Simulation summary

Crystal & Symmetry & Case & Theory & Result \\
\hline
Ga$_{2}$Cu$_{2}$SeS$_{3}$ & No. 5 & - & HSE06 with spin-orbit coupling where it matters, over all directions & electron effective mass 0.19 electron masses \\
PdRh$_{3}$Ac$_{2}$Ge$_{4}$ & No. 115 & - & r2SCAN meta-GGA & logarithmic mean energy of the phonons that couple in r2SCAN 7.7 meV; London penetration depth without defects in r2SCAN 69 nm; coherence length without defects 75 nm; spread of the superconducting gap over the Fermi surface in r2SCAN 137 %; product of λ and the phonons' mean square energy in r2SCAN 124 meV² \\
Y2RuB6 & Pbam & (311) surface & r2SCAN meta-GGA & work function 3.7 eV \\
AlZn$_{4}$Sc$_{2}$Li & No. 123 & (111) facet & DFT (PBEsol) & work function 3.6 eV \\
VPtO$_{4}$ & No. 12 & - & r2SCAN+U & calculated least direct gap 1.13 eV \\
Mn3Al6C2 & C2 & - & r2SCAN meta-GGA & largest atomic moment 3.38 μB; magnetisation 0.00 T; size of the spin polarisation at Fermi level 0.00 %; lead of parallel spins over the best other order -9 meV per magnetic atom \\
Ca$_{3}$Si$_{2}$C$_{2}$ & No. 65 & - & HSE06 hybrid DFT & formation energy -0.3 eV per atom \\
Ta$_{7}$AcO$_{19}$ & No. 1 & temperature: 300 & Boltzmann equation in r2SCAN & mean lattice thermal conductivity at 300 K by the Boltzmann equation in r2SCAN 4.57 W/(m K); lattice thermal conductivity in r2SCAN at 300 K in the worst direction 1.77 W/(m K); ratio of the lattice thermal conductivity in r2SCAN at 300 K in the best direction to that in the worst 5.3; mean width of the phonons, as a share of their frequency, in r2SCAN at 300 K 2.6 %; share of the lattice thermal conductivity that is tunnelling between modes at 300 K by the Boltzmann equation in r2SCAN 15.09 % \\
SnNa$_{4}$GeBr$_{2}$Cl$_{6}$ & No. 6 & - & r2SCAN+rVV10 & volume 25 Å³ per atom \\
Al$_{2}$GaAg & No. 166 & - & r2SCAN+rVV10 & plasma frequency along a 9.85 eV; plasma frequency along b 9.85 eV; plasma frequency along c 7.65 eV; highest plasma frequency of any direction 9.85 eV \\
In$_{3}$S$_{2}$ & No. 12 & temperature: 900, bands: hse06 & Boltzmann transport with scattering in proportion to the density of states (r2SCAN's bands fitted to HSE06's, with spin-orbit coupling) & Seebeck coefficient without doping at 900 K, with scattering in proportion to the density of states -213 μV/K \\
CuAsTeSe & No. 62 & temperature: 600, bands: hse06, carriers: holes, doping: 19 & strained cells' levels (r2SCAN, without spin-orbit coupling) & holes' deformation potential 0.8 eV \\
MnLiF$_{3}$ & No. 161 & - & r2SCAN+U with spin-orbit coupling & weak moment per magnetic atom 0.017 μB; canting angle 0.19 ° \\
MgAl3 & P4/mmm & - & r2SCAN meta-GGA & volume 17 Å³ per atom \\
ScNdTe$_{6}$ & No. 59 & - & r2SCAN+rVV10, from the optical spectrum & plasma energy of the free electrons 5.97 eV \\
Bi$_{2}$Ag$_{4}$O$_{5}$ & No. 52 & - & HSE06 hybrid DFT & calculated band gap 2.8 eV \\
Ti$_{2}$Cu$_{3}$NaO$_{6}$ & No. 12 & - & r2SCAN+U & static dielectric constant 16 \\
Pd$_{12}$P$_{2}$H$_{5}$ & No. 25 & spin-orbit: if heavy & linear response in r2SCAN & electron-phonon coupling λ 0.86 \\
Zr$_{3}$Lu$_{4}$O$_{12}$ & No. 2 & - & Boltzmann equation in r2SCAN & share of the lattice thermal conductivity that is tunnelling between modes at 300 K by the Boltzmann equation in r2SCAN 9.92 %; ratio of the lattice thermal conductivity in r2SCAN at 300 K in the best direction to that in the worst 1.3; lattice thermal conductivity in r2SCAN at 300 K in the worst direction 4.17 W/(m K); mean width of the phonons, as a share of their frequency, in r2SCAN at 300 K 2.4 %; mean lattice thermal conductivity at 300 K by the Boltzmann equation in r2SCAN 4.92 W/(m K) \\
Ag$_{2}$Te$_{17}$ & No. 5 & temperature: 300 & Boltzmann equation in r2SCAN+rVV10 & mean lattice thermal conductivity at 300 K by the Boltzmann equation in r2SCAN 0.54 W/(m K); lattice thermal conductivity in its worst direction at 300 K by the Boltzmann equation in r2SCAN 0.44 W/(m K); ratio of the best direction's lattice thermal conductivity to the worst's at 300 K by the Boltzmann equation in r2SCAN 1.58; mean width of the phonons, as a share of their frequency, at 300 K by the Boltzmann equation in r2SCAN 5.68 %; share of the lattice thermal conductivity that is tunnelling between modes at 300 K by the Boltzmann equation in r2SCAN 30.74 % \\
GaHg$_{2}$MgCuTe$_{5}$ & No. 20 & - & r2SCAN+rVV10 & formation energy -0.4 eV per atom \\
Rb4Re2O9 & C2 & no spin & r2SCAN0 & volume 18 Å³ per atom \\
PdPt3S4 & P42/m & temperature: 300 & Boltzmann equation in r2SCAN & mean lattice thermal conductivity in r2SCAN at 300 K 26.9 W/(m K); lattice thermal conductivity in its worst direction at 300 K by the Boltzmann equation in r2SCAN 24.15 W/(m K); ratio of the best direction's lattice thermal conductivity to the worst's at 300 K by the Boltzmann equation in r2SCAN 1.17; mean width of the phonons, as a share of their frequency, at 300 K by the Boltzmann equation in r2SCAN 0.19 %; share of the lattice thermal conductivity that is tunnelling between modes at 300 K by the Boltzmann equation in r2SCAN 0.43 % \\
Hf$_{6}$Li$_{2}$CON$_{6}$ & No. 225 & - & r2SCAN meta-GGA & magnetic moment 0.0 μB per atom \\